Computed values

tetragonal AlIr3V2 [P4/mmm, tetragonal], In_Al defect, 1-in-4 replacement by AM05 → electronic density of states near the Fermi level (within about 0.4 eV) 0.820 states/eV per atom
orthorhombic Al2CuPd2Y3Mg [Amm2, orthorhombic], neutral V_Y defect (site 2 of 2), supercell size: 36 atoms by WC → electronic density of states near the Fermi level (within about 0.4 eV) 0.633 states/eV per atom
tetragonal Pt12RhIr2 [I4/m, tetragonal] by vdW-DF2 → electronic density of states near the Fermi level (within about 0.4 eV) 1.721 states/eV per atom, ΔH_mix relative to RhPt4 (I4/m) and IrPt4 (I4/m) -1.385 meV atom⁻¹
monoclinic AlY4S6 [C2, monoclinic] by DFT-PBEsol → electronic density of states near the Fermi level (within about 0.4 eV) 0.402 states/eV per atom, ΔH_mix relative to Al5S6 (C2/m) and Y5S6 (C2/m) 66.85 meV atom⁻¹
L21 Co2FeGe, Cr_Fe defect, 1-in-8 replacement by DFT (r2SCAN) → electronic density of states near the Fermi level (within about 0.4 eV) 0.210 states/eV per atom, spin polarisation of the electronic states near the Fermi level 64.66 %, net spin magnetic moment per cell 46 Bohr magnetons, maximum spin magnetic moment on a single atom 3.111 Bohr magnetons
Nb4ZnSnC2 [P-6m2], Cd substituting for Zn, 1 in 4 by DFT-PBEsol → electronic density of states near the Fermi level (within about 0.4 eV) 0.481 states/eV per atom
ZrTiSe4 [P2/m], Bi substituting for Se (next to 2 Ti and 1 Zr), 12.5% Bi by r2SCAN+D3(BJ)+SOC → electronic density of states near the Fermi level (within about 0.4 eV) 0.402 states/eV per atom
orthorhombic In4AuPd3Ba2 [C222, orthorhombic] by DFT (r2SCAN) → electronic density of states near the Fermi level (within about 0.4 eV) 0.533 states/eV per atom
monoclinic Al3Ag8 [C2/m, monoclinic], neutral Al_Ag defect (site 3 of 4), supercell size: 33 atoms by HSE03 → electronic density of states near the Fermi level (within about 0.4 eV) 0.233 states/eV per atom
orthorhombic WSi5C6 [Pmm2, orthorhombic] by BEEF-vdW → electronic density of states near the Fermi level (within about 0.4 eV) 0.204 states/eV per atom
rhombohedral Al2Ti5N3 [R-3m, rhombohedral], Hf_Ti defect (site 2 of 3), 1-in-20 replacement by DFT-PBEsol → electronic density of states near the Fermi level (within about 0.4 eV) 0.445 states/eV per atom
Ru5Al6 [C2/m] by HISS → electronic density of states near the Fermi level (within about 0.4 eV) 0.380 states/eV per atom
orthorhombic Ga2CuAu4 [Pbam, orthorhombic] by DFT-PBEsol → electronic density of states near the Fermi level (within about 0.4 eV) 0.300 states/eV per atom
rhombohedral InSc2C [R-3m, rhombohedral] by MS-B86bl → electronic density of states near the Fermi level (within about 0.4 eV) 0.473 states/eV per atom
orthorhombic SnSi5 [Cmc21, orthorhombic], In_Si defect (site 2 of 5), 1-in-30 replacement by DFT (LDA) → electronic density of states near the Fermi level (within about 0.4 eV) 0.102 states/eV per atom
rhombohedral ZrY3O [R-3m, rhombohedral] by r2SCAN+D3(BJ)-ATM → electronic density of states near the Fermi level (within about 0.4 eV) 1.129 states/eV per atom
cubic MoMn3V4 [Im-3m, cubic] by DFT-PBEsol → electronic density of states near the Fermi level (within about 0.4 eV) 0.579 states/eV per atom, spin polarisation of the electronic states near the Fermi level -6.00 %, maximum spin magnetic moment on a single atom 0.317 Bohr magnetons, ΔH_mix relative to VMo (Pm-3m) and VMn (Pm-3m) 48.30 meV atom⁻¹
orthorhombic Mo2TiWSe8 [Imm2, orthorhombic] by DFT (r2SCAN) → electronic density of states near the Fermi level (within about 0.4 eV) 0.290 states/eV per atom
trigonal PtSbSe [P3m1, trigonal], Mo_Sb defect, 1-in-9 replacement by DFT (r2SCAN) → electronic density of states near the Fermi level (within about 0.4 eV) 0.369 states/eV per atom
cubic ordered Hf0.5Ti0.5Ni2 [F-43m, cubic], neutral V_Ni defect, supercell size: 24 atoms by DFT (r2SCAN) → electronic density of states near the Fermi level (within about 0.4 eV) 0.996 states/eV per atom
tetragonal LaCa6Te8 [I4/mmm, tetragonal] by HSEsol → electronic density of states near the Fermi level (within about 0.4 eV) 0.345 states/eV per atom
rhombohedral NiBiF6 [R-3, rhombohedral], As_Bi defect, 1-in-4 replacement by hybrid DFT (HSE06) (remark: doubtful: it relaxed to a cell whose proportions differ from the given one's by over 8%) → electronic density of states near the Fermi level (within about 0.4 eV) 0.051 states/eV per atom, spin polarisation of the electronic states near the Fermi level 98.76 %, net spin magnetic moment per cell 6 Bohr magnetons, maximum spin magnetic moment on a single atom 1.709 Bohr magnetons
orthorhombic Al3Pt5 [Pbam, orthorhombic], Tl_Al defect (next to 2 Al and 10 Pt), 1-in-12 replacement by hybrid DFT (HSE06) → electronic density of states near the Fermi level (within about 0.4 eV) 0.228 states/eV per atom
BaFeNiP2 [C2], neutral Ba vacancy, 30-atom cell by DFT (r2SCAN) → electronic density of states near the Fermi level (within about 0.4 eV) 0.489 states/eV per atom, net spin magnetic moment per cell 0.000 Bohr magnetons, maximum spin magnetic moment on a single atom 2.391 Bohr magnetons
trigonal Ti2NbTa3C6 [P3m1, trigonal], neutral V_Ta defect (site 1 of 3), supercell size: 48 atoms by DFT-PBEsol → electronic density of states near the Fermi level (within about 0.4 eV) 0.283 states/eV per atom
cubic SnFe3C [Pm-3m, cubic], Sb_Sn defect, 1-in-8 replacement by DFT-PBEsol → electronic density of states near the Fermi level (within about 0.4 eV) 1.052 states/eV per atom
rhombohedral ZnCo3C [R-3m, rhombohedral], In_Zn defect, 1-in-7 replacement by DFT (r2SCAN) (remark: doubtful: the cells may be in different spin or electronic states, so their differences needn't come from the stated change) → electronic density of states near the Fermi level (within about 0.4 eV) 0.695 states/eV per atom, spin polarisation of the electronic states near the Fermi level -46.97 %, net spin magnetic moment per cell 25.13 Bohr magnetons, maximum spin magnetic moment on a single atom 1.437 Bohr magnetons
orthorhombic Rh2Ti [Pnma, orthorhombic] by DFT (r2SCAN) → electronic density of states near the Fermi level (within about 0.4 eV) 0.561 states/eV per atom
monoclinic NbHf3Sc2N6 [C2/m, monoclinic], C_N defect (site 1 of 2), 1-in-18 replacement by DFT-PBEsol → electronic density of states near the Fermi level (within about 0.4 eV) 0.260 states/eV per atom
tetragonal NiRhSi2 [P4mm, tetragonal] by hybrid DFT (HSE06) → electronic density of states near the Fermi level (within about 0.4 eV) 0.248 states/eV per atom
cubic NiMo3 [Pm-3n, cubic], Ta_Mo defect, 1-in-24 replacement by hybrid DFT (HSE06) → electronic density of states near the Fermi level (within about 0.4 eV) 0.795 states/eV per atom
cubic PdCa3Ba [Pm-3m, cubic], neutral B_i defect, supercell size: 40 atoms by vdW-DF-cx → electronic density of states near the Fermi level (within about 0.4 eV) 0.888 states/eV per atom